First-principles data

IrCo3Ag3Cu (space group P-4m2), In substituting for Ir, 1 in 4 by PBEsol => average DOS within approximately ±0.4 eV of the Fermi level 1.017 states/eV per atom, degree of spin polarisation around E$_F$ -64.98 %, net spin magnetisation per cell 22.53 μB, largest on-site spin moment 1.802 μB
Cs$_2$TeCl$_4$I$_2$ (space group I4/mmm, no. 139), neutral V$_\text{Cl}$, 36-atom supercell, elemental reference states by PET-OMat-S+D3(BJ) (machine-learned potential) => formation energy E$_f$ 2.28 eV
Ba$_2$Se$_3$S (space group P1, no. 1) by PBEsol => K$_0$ 37 GPa
U$_2$SbN$_2$ (space group I4/mmm, no. 139), (101) surface, film thickness 3.6 Å by PBEsol => magnetic moment 0.60 Bohr magnetons per atom